Q: What does optB88-vdW give for the (110) LiRuGa2 surface (Fm-3m) (6.4 Å thin film)?
A: The work function is 4.54 eV.

Task: estimate the PBEsol result for the (110) surface of TaP (I41md) (7.0 Å film).
Answer: work function 4.24 eV

Q: What does r2SCAN give for the (100) surface of VRuN (I-4m2) (8.1 Å film)?
A: The work function is 4.18 eV.

Task: estimate the PBE result for the (010) YTlGe surface (Cmcm) (20.7 Å thin film).
Answer: work function 3.46 eV

Task: estimate the PBEsol result for the (100) GaAl2 surface (C2/m) (7.0 Å thin film).
Answer: work function 3.93 eV

Q: What does PBEsol give for the (100) surface of TaP2 (C2/m) (7.7 Å film)?
A: The work function is 3.92 eV.

Task: estimate the optB88-vdW result for the (110) FePt2Ni surface (Pmmm) (6.5 Å thin film).
Answer: work function 5.20 eV

Task: estimate the PBEsol result for the (100) HfVO4 surface (P-421m) (4.7 Å thin film).
Answer: work function 4.67 eV

Q: What does PBE give for the (101) LaCo2As2 surface (I4/mmm) (3.8 Å thin film)?
A: The work function is 4.46 eV.

Q: What does PBEsol give for a (100) film of Pd2Ni3 (about 7 Å thick ({211} on the underlying cubic axes), with In for the outermost Pd)?
A: The work function is 4.47 eV.

Q: What does r2SCAN give for the (111) Be3Mn surface (Pm-3m) (5.6 Å thin film) (remark: doubtful)?
A: The work function is 4.90 eV.

Task: estimate the PBE result for the (001) surface of Ni3Al4 (C2/m) (4.6 Å film).
Answer: work function 4.39 eV